Calculations on an In atom (bonded to 6 O; 3.26 Å from the defect) at interstitial H (charge -1; as a hydroxyl; nearest metals In at 2.7 Å, In at 2.7 Å, In at 2.7 Å, In at 2.8 Å and Ga at 3.1 Å) in non-crystalline In–Ga–Zn oxide with [In]:[Ga]:[Zn] = 3:1:1 with r2SCAN (remark: not checked against measurements; a learned potential made the glass; metals trap two of the electrons, and in HSE06 such forms are almost never as stable as charge +1; includes a lasting rearrangement of the glass; without the cell's charged background, about 0.2 eV higher per unit of positive charge; with the core hole its sign may differ) yield an initial-state ΔBE(In 1s) vs. the In mean in the defect-free film of -0.22 eV and an initial-state In 1s core-level binding energy shift relative to the same atom in the defect-free structure of -0.46 eV.

With DD-PBE0 on HSE06 geometries, we obtain for Mg on Ga's site next to Mg on Ga's site in wurtzite GaN [P63mc] (charge -1, spin 1/2, about Cs symmetry, nucleus: Ga with 4 N at 1.93 to 1.95 Å, 1.93 Å from the atom with the most spin, mean of 2 alike) (remark: the isotropic part lacks core polarization) an A_iso(⁶⁹Ga) of -90.4 MHz and a b(⁶⁹Ga) (axial hf term, A∥ = a + 2b) of -1.84 MHz.

With r2SCAN+rVV10, we obtain for the reaction AlCl3(g) → AlCl2* + Cl* (dissociative adsorption; AlCl2 goes to the C atom and Cl to the Si atom) at two bonded surface atoms (bare Si and bare C) on (11-20) surface of 4H-SiC with H adsorbed on the remaining sites (A_cell = 1.07 nm²) a product-state change in the outward cell dipole, referenced to the surface before the step of -0.58 e Å.

Calculations on a Bi-for-Ge substitution in cristobalite-like germanium(IV) selenide [I-42d, tetragonal] with HSE06 (remark: this method missed its lab check) yield a maximum stable charge state of 1 e and a q_min (lowest stable charge state) of -1 e.

Calculations on the conversion of Al(N(CH3)2)Cl(ad) to AlCl(ad) + N(CH3)2(ad) on the mixed Al/Ru termination of RuAl(110) with r2SCAN+rVV10//rev-vdW-DF2 (remark: the same calculation in rev-vdW-DF2 missed its lab check; the slab's lower magnetic state isn't used) yield an intrinsic activation energy of the surface step, from the adsorbed reactant of 0.46 eV.

With HSE06 on r2SCAN geometries, we obtain for an extra Rh atom in amorphous HfAl2O5 (charge +1, mean over cells) (remark: not checked against measurements; a learned potential made the glass; may be too low, as a lower state was found; a lower path may be missing) a migration energy barrier to a distance of 10 Å, referenced to the lowest site of 2.65 eV.

With B3LYP-D4/C-PCM, we obtain for the second transition state in the aqueous cleavage of the In-O bond of In(OH)2(H2O)-OZn(OH)(H2O)2 (a cluster model of an oxide of In, Ga, Zn or Sn, such as IGZO or ITO) by H3PO4 (3 further explicit waters, etchant at 1 mol/L, a path on which the metal first binds the new group; at this point: In-O breaks and H transfer) a d(In–O) for the bond to the leaving group of 2.374 Å and a magnitude of the imaginary vibrational frequency of 755 cm⁻¹.

With binary-encounter-Bethe (BEB) theory on G0W0 levels//ωB97X-D3(BJ), we obtain for gaseous Y(OEt)3 (name: triethoxoyttrium) (remark: not checked against measurements) a total ionisation cross section σ_ion for 10 eV electrons of 0.115 Å², a total ionisation cross section σ_ion for 12 eV electrons of 1.34 Å², a total ionisation cross section σ_ion for 15 eV electrons of 4.09 Å², a total ionisation cross section σ_ion for 20 eV electrons of 10.2 Å², a total ionisation cross section σ_ion for 30 eV electrons of 19.0 Å² and a total ionisation cross section σ_ion for 50 eV electrons of 26.6 Å².

Calculations on Si at the [001] Σ13 (510) symmetric tilt grain boundary in fcc Cu (solute concentration at the boundary of 1 atom/0.98 nm²) with r2SCAN (remark: not checked against measurements) yield a free-surface segregation energy, ΔE_seg^FS, relative to substitutional solute in bulk Cu, for the lowest-energy site on either fracture surface (negative = segregation favored) of -0.45 eV.

Calculations on an In-for-Hf substitution paired with the H interstitial in monoclinic hafnium dioxide (spin magnetic moments of 1 and 0 μB in charge states -1 and -2, respectively, metastable in charge state -2) with DD-r2SCAN + one-dimensional multiphonon theory with HSE06 coupling (remark: one charge is never the lowest (negative U); a lower electronic state was found; the pair isn't bound at some charges; such values missed their lab check badly, and real capture can be far faster) yield a direct multiphonon-emission cross section for conduction-band electron capture at 300 K, q = -1 of 4.6e-17 cm².

Calculations on gaseous Co(CF3)(CO)3 (name: tricarbonyl(trifluoromethyl)cobalt) with r2SCAN-D4//ωB97X-D3(BJ) (remark: a ground state's spin is unsure) yield an electronic energy difference (triplet minus singlet) of 0.40 eV.

Calculations on Cl added to a threefold-coordinated Si atom (bonded to three C) near the 4H-SiC(0001)–Al2O3 interface (d = 0.9 Å into 4H-SiC, interface 1: Al2O3/Si-face 4H-SiC(0001)) with HSE06 (remark: one site in one model; shallow levels aren't counted; a lower structure may be missing) yield an energetically favored charge state across the whole 4H-SiC bandgap of 0.00 e.

Calculations on the aqueous cleavage of the Zr-O bond of Zr(OSiH3)2(OH)-OSiH3 (a cluster model of a silicate of Zr) by H2O2 (keeping its O-O bond) (3 further explicit waters, etchant at 1 mol/L, a path on which the metal first binds the new group) with r2SCAN-D4/SMD//B3LYP-D4 (remark: this method missed its lab check; includes the metal's uptake of water; the metal may hold too few waters; forms with a further bridge, which can be much lower, were left out) yield a ΔGRC relative to isolated reactants (T = 25 °C) of -29.3 kJ mol⁻¹, a free energy of the Zr–O bond-forming transition state TS1 relative to the isolated reactants at 25 °C of -1.5 kJ mol⁻¹, a ΔG for forming the first intermediate, with the bond unbroken and a new non-water ligand on the metal, from the separate reactants at 25 °C of -23.3 kJ mol⁻¹, a Gibbs free energy change from the isolated reactants to the second transition state (involving 2 H transfers) at 25 °C of -10.8 kJ mol⁻¹, a Gibbs energy of the 2nd intermediate with respect to the infinitely separated reactants at 25 °C (bond retained, new group other than water coordinated to the metal) of -25.0 kJ mol⁻¹ and a G_rel of the 3rd TS (2 H transfers, T = 25 °C, separated reactants as reference) of -28.6 kJ mol⁻¹.

With rev-vdW-DF2//r2SCAN+rVV10, we obtain for the reaction O-H* + SnMe(NMe2)3 → O-SnMe(NMe2)2* + HNMe2 (first ligand exchange) on hydroxylated α-Al2O3(0001) (15.3 bridging OH nm⁻²) (A_cell = 1.37 nm²) (remark: r2SCAN+rVV10 missed its lab check on barriers; includes a rearrangement after desorption) an overall ΔE‡ including the desorption step (greatest rise from any state to any that follows it) of 0.70 eV.

With HSE06 ΔSCF, we obtain for an O atom (bonded to 4 La at 2.30 to 3.02 Å; 2.8 Å from the defect's centre; 3.0 Å into the amorphous La2O3 from the interface) at an O vacancy (charge 0; 3.5 Å into the amorphous La2O3 from the interface) in a stack of all-amorphous La2O3-on-HfO2 stack (remark: atoms' shifts narrowly missed their lab check; one small model of the interface; includes a wider rearrangement of the stack; atoms move off their sites; the atoms were relaxed in a higher electronic state) an O 1s chemical shift from the average binding energy in the bulk-like region of the amorphous La2O3 in the absence of the defect of -0.11 eV.

Calculations on the Si–O bond-breaking reaction between H2O and the organosilicate low-k model compound Si(CH3)(OH)2-OSiH3 in the aqueous phase (in neat water with 2 additional explicit waters, associative route) with ωB97M-V/SMD//B3LYP-D4 (remark: this method missed its lab check) yield a ΔE‡_elec(gas) contribution to ΔG‡ (25 °C) of 53.6 kJ mol⁻¹, a ΔΔG‡_solv (continuum model, 25 °C) of 0.9 kJ mol⁻¹, a ZPE contribution to ΔG‡ at 25 °C of 8.3 kJ mol⁻¹, a thermal enthalpy term ΔH‡_therm of the Gibbs energy of activation at 25 °C of -9.8 kJ mol⁻¹ and an entropy correction (-TΔS) to the Gibbs activation energy at 25 °C of 63.6 kJ mol⁻¹.

Calculations on a surface Si atom (bonded to 3 O, and to N of the adsorbate; 1.7 Å below the adsorbate-free surface's top heavy atom) beside adsorbed atomic N on amorphous SiO2 with 4.1 OH per nm² (coverage 0.69 per nm²) with PBEsol ΔSCF on r2SCAN+rVV10 geometries (remark: its lab check passed, but had no case like this; one small patch, and a learned potential made the glass; the surface is metastable, as it has a lower form; a bond of the surface opens) yield a Si 2p3/2 BE (vs. E_vac of the adsorbate-free surface, one-point calibration to experiment) of 108.31 eV and an EB(Si 2p3/2) − EB(substrate Si 2p3/2) of -0.28 eV.

With HSE06+D3(BJ)//r2SCAN+rVV10, we obtain for a 2-atom Au cluster on monolayer 1T-SnS2 (lowest form found, unreacted with the surface) (remark: the same calculation in r2SCAN+rVV10 missed its lab check; rests on an intact structure that is metastable against reacting with the surface) an energy released per atom when isolated adatoms aggregate into the cluster (positive if exothermic) of 0.49 eV and an E_detach (one atom to an isolated adatom) of 0.98 eV.

Calculations on an H at an O vacancy site in amorphous In Si oxide with In and Si in the atomic ratio 14:1 (averaged over 3 sites surrounded by 3 In) with HSE06 (remark: a learned potential made the glass; not checked against measurements; the RPA puts such levels lower in energy; some of its traps are shallow in r2SCAN, and may ionise in a larger cell; leaves out sites that trap nothing; at some sites another trap is over 1 eV lower) yield a (+/-) CTL below the CBM of -0.93 eV and an E_CBM − ε(+1/-1), with any energy-lowering hop made in each charge state of -1.14 eV.

With HSE06 on r2SCAN geometries, we obtain for a Ga atom (bonded to 4 O; 3.54 Å from the defect) at an O vacancy with one H 4.3 Å away (charge +1; as H on metal; the missing O was bonded to 1 In and 2 Ga; the metals nearest to the vacant site are Ga at 1.9 Å, In at 2.0 Å, Ga at 2.3 Å, In at 2.9 Å and Ga at 3.5 Å) in non-crystalline In-Ga oxide of metal composition In:Ga = 1:2 (remark: such values missed their lab check; a learned potential made the glass) a ⁷¹Ga quadrupole coupling constant (C_Q) of 13.0 MHz.

Calculations on the breaking of the Si-N bond in a cluster model of SiCN, Si(CH3)3-NHSiH3, on reaction with H2F3⁻ in the aqueous phase (3 extra explicit H2O, [etchant] = 1 M, direct route, no adduct) with ωB97M-V/SMD//B3LYP-D4 (remark: this method missed its lab check; ωB97M-V's Si-N barriers are far below those from measured etch rates) yield a ΔE‡_elec(gas) contribution to ΔG‡ (25 °C) of 61.0 kJ mol⁻¹, a ΔΔG‡_solv (continuum model, 25 °C) of -70.1 kJ mol⁻¹, a ZPE contribution to ΔG‡ at 25 °C of 10.0 kJ mol⁻¹, a thermal enthalpy term ΔH‡_therm of the Gibbs energy of activation at 25 °C of 3.2 kJ mol⁻¹ and an entropy correction (-TΔS) to the Gibbs activation energy at 25 °C of 48.0 kJ mol⁻¹.

Calculations on a Co atom (bonded to 3 C and Co, and to Rh of the surface) of intact adsorbed dicobalt hexacarbonyl tert-butylacetylene on bare (111)-oriented rhodium surface (at a coverage of 1.01/nm²) with r2SCAN ΔSCF on r2SCAN+rVV10 geometries (remark: not checked against measurements; partly dissociated, with a bond stretched by over 18%; at best metastable, as a reacted form is lower; less sure for a transition metal in a compound) yield a core-level Co 2p3/2 binding-energy shift (relative to Co bonded to 5 C and Co in gaseous CCTBA, after adding the adsorbate-free surface's work function) of -3.03 eV, an initial-state part of the Co 2p3/2 shift (relative to Co bonded to 5 C and Co in gaseous CCTBA, after adding the adsorbate-free surface's work function) of -0.79 eV and a final-state (screening) part of the Co 2p3/2 shift (relative to Co bonded to 5 C and Co in gaseous CCTBA, after adding the adsorbate-free surface's work function) of -2.24 eV.

With HSE06+rVV10 on r2SCAN+rVV10 geometries, we obtain for one Sr atom on a free-standing octahedral (1T) ZrS2 monolayer missing one S atom from the upper face and a nearest S atom from the lower face (remark: not checked against measurements; the empty opening is metastable; assumes that the spin changes freely) a permeation barrier across the sheet, referenced to the landing site of 1.28 eV.

Calculations on a missing Si atom close to the Si2N2O/Si(001) heterointerface (4-fold Si-coordinated site in Si, 5.0 Å away from interface 2, EF = EV(Si), μ from elemental Si) with HISS (remark: one site in one model; a nearby site is lower; a lower state of another sort isn't counted; not checked against measurements) yield an E_f (q = -1) of 4.95 eV.

With r2SCAN, we obtain for a Co-for-Hf substitution in hafnium zirconate [Cmmm, orthorhombic] a Co local moment for q = +1 (PAW sphere) of 1.38 μB, a Co local moment for q = 0 (PAW sphere) of 0.96 μB, a Co local moment for q = -2 (PAW sphere) of 2.69 μB and a Co local moment for q = -3 (PAW sphere) of 1.99 μB.

Calculations on the band of the rock of CH2 bonded to C and three Ru (2 modes per cell) at the reacting site after the step ZnEt* → Zn* + Et* (earlier: ZnEt2 dissociates at its bond to Et) on Ru(0001) with no preadsorbed species (1.0 nm² per periodic cell) with PBEsol (remark: not checked against measurements; the product may have lower forms) yield a per-cell infrared absorption intensity for light polarized normal to the surface of 0.0 km/mol.

Calculations on an O vacancy plus F close to the interface between orthorhombic-phase HfO2(100) and amorphous SiO2 (0.7 Å from interface 1, on the orthorhombic HfO2 side) with r2SCAN (remark: one site in one model; not checked against measurements) yield a dissociation energy for release of a free F atom, defect charge q = +1 in both initial and final states of 7.24 eV and a binding energy (positive if bound) relative to a free F atom (Fermi level at the CBM of orthorhombic HfO2) of 6.49 eV.

Calculations on gaseous Nb(CH3O)(CH3)2Cl2 with ωB97X-D3(BJ) yield a total dipole moment of 4.89 D.

Calculations on a Ga vacancy near the interface between Al2SiO5 and GaN(0001) (6.1 Å into GaN from interface 1, Ga-face GaN (0001) / Al2SiO5, 4-fold N coordination) with HISS (remark: one site in one model; the same calculation in HSE06 missed its lab check) yield an effective correlation energy U (negative for negative-U behavior), charge state -1 of 0.62 eV and an effective correlation energy U (negative for negative-U behavior), charge state -2 of 0.45 eV.

Calculations on a surface P atom (bonded to 3 In, and to Si of the adsorbate; 0.4 Å below the adsorbate-free surface's top heavy atom) beside reacted SiCl4 (split into Cl3Si (on P) and Cl (on In)) on clean InP(110) slab (at a coverage of 0.68/nm²) with PBEsol ΔSCF on r2SCAN+rVV10 geometries (remark: its lab check passed, but had no case like this; other products may be lower) yield a P 2p3/2 BE (vs. E_vac of the adsorbate-free surface, one-point calibration to experiment) of 134.18 eV and an EB(P 2p3/2) − EB(substrate P 2p3/2) of 0.67 eV.

With HSE06 on r2SCAN geometries, we obtain for an O atom (bonded to 4 In; 3.11 Å from the defect) at an O vacancy with one H 2.8 Å away (charge -1; as H on metal; the missing O was bonded to 2 In, 1 Ga and 1 Zn; the metals nearest to the vacant site are In at 1.5 Å, In at 2.1 Å, Zn at 2.2 Å, Ga at 2.2 Å and Ga at 3.4 Å) in non-crystalline In–Ga–Zn oxide with [In]:[Ga]:[Zn] = 3:1:2 (remark: such values missed their lab check; a learned potential made the glass; metals trap two of the electrons, and in HSE06 such forms are almost never as stable as charge +1) a C_Q(¹⁷O) of 1.95 MHz.

Calculations on ZrCp(NMe2)3 adsorbed on bare Si0.5Ge0.5(100), with buckled dimers (p(2×2)) (coverage 0.82 × 10¹⁴ cm⁻², molecular state) with ωB97M-V//r2SCAN+rVV10 (remark: the same calculation in r2SCAN+rVV10 missed its lab check; partly dissociated, with a bond stretched by over 18%; one random arrangement of the alloy) yield an adsorption energy (negative if bound) of -3.72 eV.